Computed values

compound & symmetry & system & functional & remark & result \\
\hline
tetragonal Mn$_2$InGa & P4/mmm & - & MS2 & - & density of electronic states g(E) within roughly 0.2 eV on either side of the Fermi level 0.405 states/eV per atom; average Fermi velocity 4.954 10⁵ m/s; near-E$_F$ spin polarization -26.41 %; maximum atom-resolved spin moment 2.675 μB \\
SnCGe2 & P-4m2 & on the lattice of SnSiGe2 & DFT-PBEsol & - & density of electronic states g(E) within roughly 0.2 eV on either side of the Fermi level 0.498 states/eV per atom \\
hexagonal Ba$_2$Zn$_2$SiPb & P-6m2 & - & DFT-HSE06 & - & density of electronic states g(E) within roughly 0.2 eV on either side of the Fermi level 0.237 states/eV per atom; Hill shear modulus 26.32 GPa; Young's modulus (Voigt–Reuss–Hill average) 64.53 GPa; C11 83.49 GPa; C12 23.51 GPa; C13 23.43 GPa \\
hexagonal RuNi$_2$Cu & P-6m2 & (11-20) in-plane biaxial strain of +1% & DFT (LDA) & - & density of electronic states g(E) within roughly 0.2 eV on either side of the Fermi level 1.092 states/eV per atom; average Fermi velocity 3.159 10⁵ m/s \\
hexagonal Zn$_3$Ag & P-6m2 & at the lattice parameters of Au$_3$Ag & DFT-PBEsol & doubtful & density of electronic states g(E) within roughly 0.2 eV on either side of the Fermi level 0.330 states/eV per atom; average Fermi velocity 9.540 10⁵ m/s \\
trigonal Sc$_4$Al$_2$CN & P-3m1 & at the lattice parameters of Sc$_4$Ga$_2$CN & mBEEF & - & density of electronic states g(E) within roughly 0.2 eV on either side of the Fermi level 0.412 states/eV per atom \\
MoVC & P21/m & - & DFT-r2SCAN & - & density of electronic states g(E) within roughly 0.2 eV on either side of the Fermi level 0.490 states/eV per atom; unscreened plasma energy averaged over polarisation directions 4.937 eV; orientationally averaged ρλ figure of merit 9.792 10⁻¹⁶ Ω m² \\
tetragonal CdVPd$_2$ & P4/mmm & - & DFT-HSE06 & - & density of electronic states g(E) within roughly 0.2 eV on either side of the Fermi level 0.498 states/eV per atom; average Fermi velocity 5.354 10⁵ m/s \\
rhombohedral InAl$_3$N$_3$As & R3m & (0001) in-plane biaxial strain of +0.75% & SCAN & - & density of electronic states g(E) within roughly 0.2 eV on either side of the Fermi level 0.103 states/eV per atom \\
Ti3InGa2 & P4/mmm & - & DFT-PBEsol & - & density of electronic states g(E) within roughly 0.2 eV on either side of the Fermi level 0.739 states/eV per atom; Hill shear modulus 69.44 GPa; Young's modulus (Voigt–Reuss–Hill average) 174.9 GPa; C11 206.4 GPa; C12 70.85 GPa; C13 87.00 GPa \\
tetragonal YCo$_2$P$_2$ & I4/mmm & (100) in-plane biaxial strain of -2.4% & r2SCAN+SOC & - & density of electronic states g(E) within roughly 0.2 eV on either side of the Fermi level 0.306 states/eV per atom; maximum atom-resolved spin moment 0.810 μB; maximum absolute m$_{orb}$ over all atomic sites 0.030 μB \\
cubic Hf$_4$P & Pm-3m & - & MS-PBEl & - & density of electronic states g(E) within roughly 0.2 eV on either side of the Fermi level 1.012 states/eV per atom \\
tetragonal TiNbCu & P4/nmm & - & HISS+SOC & - & density of electronic states g(E) within roughly 0.2 eV on either side of the Fermi level 0.711 states/eV per atom \\
hexagonal NiInBi & P6$_3$mc & - & r2SCAN+rVV10 & - & density of electronic states g(E) within roughly 0.2 eV on either side of the Fermi level 0.524 states/eV per atom \\
orthorhombic Ti$_3$Ir$_2$PdGaAl$_2$ & Amm2 & - & GAM & doubtful: it relaxed to a cell whose proportions differ from the given one's by over 8% & density of electronic states g(E) within roughly 0.2 eV on either side of the Fermi level 0.753 states/eV per atom \\
HfPtNiGa & P-6m2 & - & r2SCAN+SOC & - & density of electronic states g(E) within roughly 0.2 eV on either side of the Fermi level 0.449 states/eV per atom \\